First-principles data

When the (100) surface of NiSrAs₂ (space group No. 63) (d_slab = 8.7 Å) is calculated with rMS-RPBEl, the density of states within about 0.2 eV of the Fermi energy is 0.489 states/eV per atom.
We ran DFT-PBEsol on the (101̄0) surface of Zn₃Ni₂IrLa₃ (space group No. 189) (d_slab = 18.5 Å) and found that its density of states within about 0.2 eV of the Fermi energy is 0.687 states/eV per atom.
We ran DFT (LDA) on a (0001) film of Co₃Ti (~8 Å thick, outermost Ti replaced by Pt) and found that its density of states within about 0.2 eV of the Fermi energy is 1.254 states/eV per atom, its spin polarisation near the Fermi level is -52.12 % and its highest spin magnetic moment among all atomic sites is 1.353 μB.
When the (101̄1) surface of Bi₄AuPd₂ (space group No. 166) (d_slab = 7.8 Å) is calculated with mBEEF, the density of states within about 0.2 eV of the Fermi energy is 0.333 states/eV per atom.
When MoPt5 (space group P-62m) is calculated with r2SCAN+SOC, the density of states within about 0.2 eV of the Fermi energy is 1.060 states/eV per atom.
We ran r2SCAN+D3(BJ) on a sheet of In2SSeTe (space group Cm) (2 layers) and found that its density of states within about 0.2 eV of the Fermi energy is 0.105 states/eV per atom.
When RuB2 (space group Pmmn) is calculated with DFT-PBEsol, the density of states within about 0.2 eV of the Fermi energy is 0.217 states/eV per atom.
We ran DFT-PBEsol on the (100) surface of BiIn₃Ba (space group No. 107) (d_slab = 9.8 Å) (remark: doubtful: the cells may differ in a second way, such as a distortion that only some of them made, so their differences needn't come from the stated change) and found that its density of states within about 0.2 eV of the Fermi energy is 0.452 states/eV per atom.
We ran DFT-PBEsol on TiVCrMn (space group F-43m) and found that its density of states within about 0.2 eV of the Fermi energy is 1.053 states/eV per atom and its Fermi-surface average of v_F is 3.999 10⁵ m/s.
We ran SG4 on Ga₄PdSc₅ (space group No. 123) and found that its density of states within about 0.2 eV of the Fermi energy is 0.440 states/eV per atom.
We ran DFT-PBEsol on the (100) surface of Bi₂CoLa₄ (space group No. 139) (d_slab = 5.0 Å) and found that its density of states within about 0.2 eV of the Fermi energy is 1.086 states/eV per atom.
We ran r2SCAN+SOC on InAg₈ (space group No. 139) and found that its density of states within about 0.2 eV of the Fermi energy is 0.261 states/eV per atom.